First-principles data

* I-transfer step from adsorbed MoOI4 to the Mo(321) surface, MoOI4* → MoOI3* + I*: harmonic transition-state theory on r²SCAN+rVV10//rev-vdW-DF2 (remark: the same calculation in rev-vdW-DF2 missed its lab check on barriers; a pose with a barely broken bond is lower) log10 of the backward rate constant in s⁻¹ (300 °C, per site at unit coverages) -6.4
* CH3CCH(a) → CH3CC(a) + H(a) on the Si-terminated (112) face of the tetragonal polymorph of MoSi2: harmonic transition-state theory on r²SCAN+rVV10//rev-vdW-DF2 (remark: the same calculation in rev-vdW-DF2 missed its lab check on barriers; the surface itself rearranges) log10 of the backward rate constant in s⁻¹ (300 °C, per site at unit coverages) 2.2
* surface step N2H4* + O* → NH2NH* + OH* on an Ru(0001) slab carrying 5.9 preadsorbed O atoms per nm², simulation cell of 1.02 nm² in the surface plane: harmonic transition-state theory on r²SCAN+rVV10//rev-vdW-DF2 (remark: the same calculation in rev-vdW-DF2 missed its lab check on clean surfaces' barriers) log10 of the backward rate constant in s⁻¹ (300 °C, per site at unit coverages) 8.7
* the reaction Mo(NH)* → Mo* + NH* on Mo/N-terminated β-Mo2N(001): harmonic transition-state theory on optB88-vdW//rev-vdW-DF2 (remark: the same calculation in rev-vdW-DF2 missed its lab check on barriers; the saddle has no imaginary mode on a rigid slab; the barrier may be too low, as DFT didn't follow the whole path) log10 of the backward rate constant in s⁻¹ (300 °C, per site at unit coverages) 5.0
* RhCl(PF3)2* + Al(CH3)2* → Al(CH3)2Cl* + Rh(PF3)2* on Rh(211): harmonic transition-state theory on rev-vdW-DF2 (remark: this method missed its lab check on barriers; the barrier may be far too high, as the path may not begin at the reactant's lowest pose; only an estimate, as no saddle converged) log10 of the backward rate constant in s⁻¹ (300 °C, per site at unit coverages) 4.1
* reaction Ti(CH3)2(Cp)* → Ti(CH3)2* + (Cp)* on Si-terminated C54-TiSi2(111): harmonic transition-state theory on r²SCAN+rVV10//rev-vdW-DF2 (remark: the same calculation in rev-vdW-DF2 missed its lab check on barriers; the surface itself rearranges; the path may rise further; only an estimate, as no saddle converged) log10 of the backward rate constant in s⁻¹ (300 °C, per site at unit coverages) 6.0